According to vdW-DF-cx, a substitutional In impurity at the Cu site in BaLaCuBO5 (space group P4bm) (1 of 4 replaced) has a DOS near E_F (about ±0.4 eV) of 0.044 states/eV per atom.
At the GGA-PBE level, a (110)-oriented surface of TaNbGa6 (space group Cmme) (6.9 Å thick film) shows a work function φ of 4.31 eV.
At the MACE-MPA-0+D3(BJ) (machine-learned potential) level, Bi substituting for Se (site 1 of 2) in γ-GaSe (space group R3m) (under +2% of biaxial strain in the (0001) plane, 1 in 14) shows a substitution energy of 1.79 eV.
According to GGA-PBEsol, Hf3N4 (space group I-43d) has a modulus of rigidity (Hill average) of 24.52 GPa, a VRH-averaged elastic modulus E of 69.46 GPa, a stiffness matrix element C11 of 149.6 GPa, a stiffness matrix element C12 of 132.0 GPa, a stiffness matrix element C44 of 47.16 GPa and a Poisson's ratio ν_H in the Hill approximation of 0.416.
At the GGA-PBEsol level, Li2TiO3 (space group Immm) shows a ΔE_f of -2.72 eV/atom. In the lab, Li2TiO3 (A) shows a formation enthalpy of -1670.7 kJ/mol, or -2.8859 eV/atom (298 K).
According to PET-OMat-S (machine-learned potential), In4AsP3 (space group Cm) has a bulk elastic modulus of 55 GPa.
According to GGA-PBE, a (11-20)-oriented surface of ScH2Cl (space group P6/mmm) (3.6 Å thick film) has an electron affinity of 4.07 eV.
According to GGA-PBEsol, a (010)-oriented surface of Li2Ga (space group Cmcm) (4.7 Å thick film) has a surface formation energy of 1.14 J m⁻².
According to HSE06 hybrid DFT, orthorhombic SrZrO3 (space group Pnma) has a calculated smallest valence-to-conduction band gap at the same k-point of 5.274 eV.
At the r2SCAN meta-GGA level, a substitutional Sr impurity at the Ba site in BaZnOS (space group Cmcm) (1 of 8 replaced) shows a unit-cell parameter a of 3.940 Å, a b lattice parameter of 12.85 Å, a unit-cell parameter c of 6.096 Å, a doped-site bond distance d_avg, averaged over the 4 nearest neighbours of 2.737 Å and a per-atom volume change ΔV/V_0 of -1.220 %.
At the GGA-PBE level, MoV3O8 (space group Cm) shows a net magnetic moment μ of 0.41 μB per atom.
According to PBE+D3(BJ), a free-standing 2D crystal of Bi3SbSe6 (remark: doubtful) has a valence band maximum below the vacuum level of 5.73 eV.
At the WC level, a (010)-oriented surface of HfZrSi2 (space group P21/m) (3.8 Å thick film) (remark: doubtful) shows a DOS near E_F (about ±0.2 eV) of 0.598 states/eV per atom.
At the HSE06@PBE level, a (0001)-oriented surface of α-quartz SiO2 (5.5 Å thick film) shows a calculated E_g of 5.50 eV. Experimentally, bulk SiO2 (α-quartz, P3121) has a band gap of 8.9 eV.
According to PBE+D2, α-GaGeTe has a calculated E_g of 0.00 eV.
According to GGA-PBE, a (010)-oriented surface of 2-MnP4 (21.4 Å thick film) (remark: doubtful) has a work function φ of 5.01 eV.
According to GGA-PBEsol, a substitutional P impurity at the Ge site (site 3 of 5) in Si3Ge5 (space group P3m1) (P doping level: 20%) (remark: doubtful) has a net spin magnetic moment per cell of 0.122 Bohr magnetons and a maximum atom-resolved spin moment of 0.022 Bohr magnetons.
According to DFT-LDA, MnFeNi (space group P3m1) has a DOS near E_F (about ±0.4 eV) of 1.381 states/eV per atom.
At the PET-OMat-S (machine-learned potential) level, a (001)-oriented surface of In (space group I4/mmm) (11.2 Å thick film) shows a surface formation energy of 0.37 J m⁻². As measured, In (I4/mmm) has a mean surface energy of 0.63 J/m² (generally measured just below melting point).
According to GGA-PBE, a substitutional Cd impurity at the Al site in Ta3AlC2 MAX phase (Cd doping level: 16.7%) (remark: doubtful) has a DOS near E_F (about ±0.4 eV) of 0.235 states/eV per atom.
At the GGA-PBE level, the (11-20) surface of hcp Ru (space group P63/mmc) (5.4 Å film) shows a DOS near E_F (about ±0.2 eV) of 1.636 states/eV per atom.
At the GGA-PBEsol level, the (0001) surface of α-quartz GeO2 (space group P3221) (9.5 Å film) shows an average distance from each atom to its closest neighbor of 1.744 Å, a film thickness t from the outermost nuclear positions of 7.100 Å and a minimum distance between any two atoms of 1.736 Å.
According to r2SCAN meta-GGA, CoAuSi2 (space group Pmn21) has a DOS near E_F (about ±0.4 eV) of 0.358 states/eV per atom.
At the GGA-PBE level, a neutral Sb interstitial in Pd2BiSb (space group P-6m2) (32-atom cell) shows a DOS near E_F (about ±0.4 eV) of 0.480 states/eV per atom.